Computed values

DFT (PBEsol) gives Cs₂SnCl₃Br (No. 107) a hole mass (harmonic mean over directions) of 0.191 m_e, a shear modulus (Hill average) of 6.98 GPa, a Young's modulus (Hill average) of 18.51 GPa, an elastic constant C11 of 42.12 GPa and an elastic constant C12 of 5.48 GPa. r2SCAN+D3(BJ)-ATM gives AgCuHgSiS₄ (No. 82) a hole mass (harmonic mean over directions) of 0.445 m_e. HSE06 hybrid DFT predicts that Ga2BN2P (Imm2) has a hole mass (harmonic mean over directions) of 0.358 m_e, a shear modulus (Hill average) of 119.7 GPa, a Young's modulus (Hill average) of 295.0 GPa, a Poisson's ratio (Hill average) of 0.232, a longitudinal speed of sound in a polycrystal of 8.276 km/s and a transverse speed of sound in a polycrystal of 4.889 km/s. rVV10 gives SnH2F2 (P21) a hole mass (harmonic mean over directions) of 1.391 m_e. r2SCAN+D3(BJ)-ATM predicts that CaHgO2 (P63/mmc) has a hole mass (harmonic mean over directions) of 1.214 m_e. GAM gives Bi₃Sb₅O₁₄ (No. 1) a hole mass (harmonic mean over directions) of 2.439 m_e. DFT (PBEsol) predicts that Cu₃Ga₃S₄O₂ (No. 2) has a hole mass (harmonic mean over directions) of 1.231 m_e. PBEsol+D3(BJ) predicts that NaLi₂AgIn₂Ga₂S₈ (No. 5) has a hole mass (harmonic mean over directions) of 0.711 m_e. TASK gives Ba₂PN₃ (No. 63) a hole mass (harmonic mean over directions) of 1.182 m_e. r2SCAN+rVV10+SOC gives Zr₂TiS₃Se₃ (No. 8) a hole mass (harmonic mean over directions) of 0.249 m_e. r2SCAN meta-GGA gives Sr₃AsBi (No. 59) a hole mass (harmonic mean over directions) of 0.811 m_e. r2SCAN meta-GGA gives NaRhSe₂ (No. 166) a hole mass (harmonic mean over directions) of 1.631 m_e. SCAN predicts that ordered GaTe₀.₅S₀.₅ (No. 10) has a hole mass (harmonic mean over directions) of 0.322 m_e. DFT-LDA gives BaSrPbS4 (P21/m) a hole mass (harmonic mean over directions) of 0.520 m_e. r2SCAN meta-GGA predicts that KHfO3 (C2/m) (remark: doubtful) has a hole mass (harmonic mean over directions) of 3.485 m_e. r2SCAN meta-GGA predicts that Cd₆Te₅Se (No. 8) has a hole mass (harmonic mean over directions) of 0.259 m_e. MS0 gives an isolated sheet of BiSbSeTe₂ (No. 166) (1 layer) a hole mass (harmonic mean over directions) of 0.276 m_e. GAM gives TiMn₂O₆ (No. 162) (remark: not the ground state) a hole mass (harmonic mean over directions) of 1.030 m_e and a largest spin moment on one atom of 2.945 μB. mTASK predicts that InSiS₃ (No. 12) (remark: doubtful) has a hole mass (harmonic mean over directions) of 1.307 m_e. r2SCAN meta-GGA gives Cs₅KS₆ (No. 38) (remark: doubtful) a hole mass (harmonic mean over directions) of 3.005 m_e. r2SCAN+D3(BJ) gives Bi3SbS8 (Cm) (remark: doubtful) a hole mass (harmonic mean over directions) of 0.412 m_e. rev-vdW-DF2 predicts that Ga₂S₅ (No. 12) has a hole mass (harmonic mean over directions) of 0.925 m_e, a shear modulus (Hill average) of 15.44 GPa, a Young's modulus (Hill average) of 38.28 GPa, a highest zone-centre vibration of the computed cell of 399.2 cm⁻¹ and a Poisson's ratio (Hill average) of 0.239. r2SCAN+D3(BJ) predicts that an isolated sheet of Sb₂SSeI₂ (No. 6) (1 layer) has a hole mass (harmonic mean over directions) of 0.874 m_e. r2SCAN+D3(BJ) gives a sheet of Tl2O2ClBr (Pmm2) (3 layers) (remark: doubtful) a hole mass (harmonic mean over directions) of 1.873 m_e. r2SCAN meta-GGA predicts that In₂AlGa₃P₄As₂ (No. 5) has a hole mass (harmonic mean over directions) of 0.213 m_e, a shear modulus (Hill average) of 43.72 GPa, a Young's modulus (Hill average) of 110.1 GPa, an energy of mixing from InAl2P2As and InGa2P2As in the Imm2 structure of -1.173 meV/atom, a Poisson's ratio (Hill average) of 0.259 and a Vickers hardness (empirical estimate) of 6.602 GPa. r2SCAN+D3(BJ)-ATM predicts that HfSn₂S₃Se₃ (No. 146) has a hole mass (harmonic mean over directions) of 0.440 m_e. DFT (PBEsol) predicts that ordered AgCNTe₀.₅S₀.₅ (No. 31) has a hole mass (harmonic mean over directions) of 0.507 m_e and an energy of mixing from AgCNS and AgCNTe in the Pnnm structure of 15.66 meV/atom. TASK gives ScTl5S4 (C2/m) a hole mass (harmonic mean over directions) of 0.492 m_e. SOGGA11 predicts that ScPO₃ (No. 160) (remark: doubtful) has a hole mass (harmonic mean over directions) of 6.954 m_e. rev-vdW-DF2 gives Sn2PtSe2S4 (Cm) (remark: doubtful) a hole mass (harmonic mean over directions) of 0.676 m_e. DFT-LDA gives SnPbGeBr₆ (No. 149) a hole mass (harmonic mean over directions) of 0.693 m_e and an energy of mixing from Pb2GeBr6 and Sn2GeBr6 in the P-31m structure of 0.158 meV/atom. r2SCAN meta-GGA predicts that FrRbK₂BrCl₃ (No. 6) (remark: doubtful) has a hole mass (harmonic mean over directions) of 2.571 m_e.